Calculated properties

delafossite LuAgO₂
functional: DFT (r2SCAN)
total magnetic moment per atom: 0.00 Bohr magnetons per atom

brüggenite (Ca(IO₃)₂·H₂O), (010) slab
functional: DFT (r2SCAN)
surface energy per unit area: 0.39 J m-2

rhombohedral Al2 As2 O7 Sr1 (0001) (space group R3̄c, #167)
functional: DFT (r2SCAN)
surface energy per unit area: 0.79 J m-2

hexagonal Sc₃In (space group P6₃/mmc, #194)
functional: r²SCAN+rVV10
total magnetic moment per atom: 0.47 Bohr magnetons per atom
experiment: saturation moment per atom 0.05 μB